Simulation summary

v2-sregTM gives the point defect Nb<sub>Ta</sub> in trigonal ZrTaSe<sub>2</sub>Te<sub>2</sub> (space group P-3m1) (doped with 25% niobium) a density of states within about 0.4 eV of the Fermi energy of 0.399 states/eV per atom.

GGA-PBEsol predicts that the point defect W<sub>Nb</sub> in tetragonal Nb<sub>4</sub>O<sub>5</sub> (space group P4<sub>2</sub>/nmc) (on 1 of 16 sublattice sites) has a density of states within about 0.4 eV of the Fermi energy of 0.285 states/eV per atom.